First-principles data

[HSE] PtMg3 (space group P6_3cm, No. 185), after r2SCAN structural relaxation: ballistic conductance per area (across the (0001) plane) = 0.540 ×10¹⁵ S/m², ballistic conductance per area (across the (10-10) plane) = 0.516 ×10¹⁵ S/m², ballistic conductance per area (across the (11-20) plane) = 0.528 ×10¹⁵ S/m², ballistic conductance per area (across the (10-11) plane) = 0.556 ×10¹⁵ S/m²
[TASK] LuCu2 (space group Imma) (remark: not checked against measurements): ballistic conductance per area (across the (111) plane) = 0.745 ×10¹⁵ S/m², ballistic conductance per area (mean over all planes) = 0.671 ×10¹⁵ S/m²
[r²SCAN] Sn5Li2 (space group P4/mbm, No. 127), after r2SCAN structural relaxation: ballistic conductance per area (across the (001) plane) = 0.646 ×10¹⁵ S/m², ballistic conductance per area (across the (100) plane) = 0.696 ×10¹⁵ S/m², ballistic conductance per area (across the (110) plane) = 0.633 ×10¹⁵ S/m², ballistic conductance per area (across the (101) plane) = 0.675 ×10¹⁵ S/m², ballistic conductance per area (across the (111) plane) = 0.699 ×10¹⁵ S/m²
[r2SCAN+SOC] Ca2Pt2Cd (space group Immm) (remark: not checked against measurements): ballistic conductance per area (across the (111) plane) = 0.506 ×10¹⁵ S/m², ballistic conductance per area (mean over all planes) = 0.467 ×10¹⁵ S/m²